With MACE-MPA-0 (machine-learned potential), we obtain for a neutral S vacancy (next to 1 Hg, 1 Mg and 2 Zn) in Mg2Hg2ZnS5 [Cm] (30-atom cell, from the pure elements) a defect formation energy of 2.22 eV.
With PBEsol, we obtain for a neutral carbon interstitial (C_i) in Ag8 La1 Zn4 [C2/m, No. 12] (26-atom supercell, referenced to the pure elements) a defect formation energy of 2.57 eV.
With rVV10, we obtain for neutral antisite vanadium on the chromium sublattice (next to 2 Cr and 6 V) in Cr5 V3 [Im-3m, No. 229] (Cr-rich limit, 32-atom supercell) (remark: doubtful: it includes the strain energy of another functional's geometry) a defect formation energy of 0.36 eV.
With r2SCAN, we obtain for a neutral V-on-Mo antisite in V2MoCr [P4/mmm] (32-atom cell, from the pure elements) a defect formation energy of 0.13 eV.
With r2SCAN+rVV10, we obtain for a neutral magnesium vacancy (V_Mg) (next to 3 S and 1 Se) in Cd2 Mg2 S3 Se1 [Cm, No. 8] (32-atom supercell, referenced to the pure elements) (remark: doubtful: it includes the strain energy of another functional's geometry) a defect formation energy of 5.89 eV.
Calculations on a neutral O interstitial in PtPd14Cu [Amm2] (48-atom cell, from the pure elements) with r2SCAN yield a defect formation energy of 0.82 eV.
Calculations on neutral antisite arsenic on the antimony sublattice (As_Sb) (site 2 of 3) in As1 Ga7 Sb6 [Imm2, No. 44] (28-atom supercell, referenced to the pure elements) with HSE06 (remark: doubtful: it includes the strain energy of another functional's geometry) yield a defect formation energy of -0.29 eV.
Calculations on a neutral oxygen vacancy (V_O) (next to 2 Ge and 1 Si) in Ge1 O4 Si1 [P-421m, No. 113] (24-atom supercell, referenced to the pure elements) with SevenNet-l3i5+D3(BJ) (machine-learned potential) yield a defect formation energy of 4.50 eV.
Calculations on a neutral molybdenum vacancy (V_Mo) (site 4 of 4) in Mo4 N5 Ta1 [Amm2, No. 38] (50-atom supercell, referenced to the pure elements) with r2SCAN yield a defect formation energy of -0.69 eV.
Calculations on a neutral In interstitial in InCoTiSe3 [P21/m] (36-atom cell, from the pure elements) with PET-OMat-S (machine-learned potential) yield a defect formation energy of 0.44 eV.
With PBEsol, we obtain for a neutral oxygen interstitial (O_i) in Mg5 N8 Ta3 [R-3m, No. 166] (32-atom supercell, referenced to the pure elements) a defect formation energy of 1.05 eV.
With LDA, we obtain for a neutral tellurium vacancy (V_Te) (3-fold site) in As2 Te1 [P-3m1, No. 164] (Te-rich limit, 63-atom supercell) (remark: doubtful) a defect formation energy of 1.71 eV.
Calculations on a neutral Co vacancy (site 2 of 6) in Nb3MoCo8 [Cm] (36-atom cell, from the pure elements) with r2SCAN (remark: doubtful: it includes the strain energy of another functional's geometry) yield a defect formation energy of 1.61 eV.
Calculations on a neutral zinc vacancy (V_Zn) (site 5 of 5) in Cd5 S8 Se2 Zn5 [Cm, No. 8] (40-atom supercell, referenced to the pure elements) with PET-OMat-S (machine-learned potential) yield a defect formation energy of 3.62 eV.
With r2SCAN+SOC, we obtain for neutral antisite titanium on the niobium sublattice (Ti_Nb) (next to 4 Cu, 8 Nb and 2 Ti) in Cu1 Nb2 Ti1 [P4mm, No. 99] (32-atom supercell, referenced to the pure elements) (remark: doubtful: it includes the strain energy of another functional's geometry) a defect formation energy of -0.20 eV.
Calculations on a neutral zinc vacancy (V_Zn) in Y1 Zn4 Zr1 [F-43m, No. 216] (24-atom supercell, referenced to the pure elements) with r2SCAN+SOC yield a defect formation energy of 1.71 eV.